DFT results

formula, symmetry, theory, remark, highest phonon wavenumber at q = 0 (without LO–TO splitting) [cm^-1]
PtCuAl, F-43m, GGA-PBEsol, without LO-TO splitting, 273
Sr2NiCu, R3m, GGA-PBEsol, without LO-TO splitting, 211
Sr2NiCuP2, P-6m2, PET-OMat-S (machine-learned potential), without LO-TO splitting, 286
Zr3B4, Immm, SevenNet-0 (machine-learned potential), without LO-TO splitting, 613
TaAsTe, Immm, PET-OMAD-S (machine-learned potential), without LO-TO splitting, 243
IrGaAl4, I41/amd, PET-OMAD-S (machine-learned potential), without LO-TO splitting, 362
RhNiCu4, P4/mmm, r2SCAN meta-GGA, without LO-TO splitting, 272
IrAu2Zn5, I4/mmm, GGA-PBEsol, without LO-TO splitting, 197
Ca2N2I, C2/c, PET-OMat-S (machine-learned potential), without LO-TO splitting, 1240
Sc2CoAs, Amm2, GGA-PBEsol, without LO-TO splitting, 268
Rb2NaIrBr6, P-3m1, PET-OMAD-S+D3(BJ) (machine-learned potential), without LO-TO splitting, 253
Ga2SeTe2, Cc, PET-MAD-S 1.6 (machine-learned potential), without LO-TO splitting, 267
NbNiSi2, P4/nmm, GGA-PBEsol, without LO-TO splitting, 394
Zr3Ir2RhAl3, P-62m, GGA-PBEsol, without LO-TO splitting, 340
LaPd2SbP, P4/nmm, PET-OMat-S (machine-learned potential), without LO-TO splitting, 287
AgCuNiSn, Ama2, GGA-PBEsol, without LO-TO splitting, 222